We ran DFT (r2SCAN) on Ba3Ag4Ge4 (space group Immm, #71) and found that its nearest-neighbour Ge–Ge distance is 2.46 Å, its minimum silver–germanium bond distance d_min is 2.66 Å and its minimum barium–silver bond distance d_min is 3.48 Å.
We ran DFT (r2SCAN) on Nb3W4Mo (space group P4/mmm, #123) and found that its compression modulus is 258 GPa.
When Nb2S (space group C2/m) is calculated with DFT (r2SCAN), the elastic stiffness C11 is 210 GPa, the elastic stiffness C12 is 87.3 GPa, the elastic stiffness C13 is 92.3 GPa, the elastic stiffness C22 is 267 GPa, the elastic stiffness C23 is 96.3 GPa and the elastic stiffness C33 is 234 GPa.
We ran DFT (r2SCAN) on Zr3Ta3FeGa2 (space group P-62m, #189) and found that its perceptual lightness L* is 76, its CIE 1976 a* coordinate is 1, its colour coordinate b* is 3 and its chroma C* is 3.